Computed values

Formula & Case & Method & Center-to-ligand d$_{min}$(Nb–Cl) [Å] & Longest centre–ligand distance r$_{max}$(Nb–Cl) [Å] & r(Nb-O) [Å] & θ$_{min}$(Cl–Nb–Cl) [°] & ∠(Cl–Nb–Cl)_max [°] & Smallest Cl–Nb–O bond angle [°] \\
\hline
gaseous NbCl5(OMe2)⁺ & doublet, cation of: pentachloro(dimethyl ether)niobium & ωB97X-D3(BJ) & 2.209 & 2.448 & 2.227 & 62 & 155 & 82 \\